* HfO2 in Pca21, Ti on Hf's site next to interstitial O, charge -1, spin 1/2, about C1 symmetry, nucleus: Hf with 7 O at 2.06 to 2.23 Å, 2.06 Å from the atom with the most spin: PBEsol on HSE06 geometries (remark: this charge is never the stable one; the electron may be partly the host's own; the isotropic part lacks core polarization) isotropic ¹⁷⁷Hf hyperfine coupling a -5.82 MHz, axial ¹⁷⁷Hf hyperfine coupling b (A∥ = a + 2b) -0.30 MHz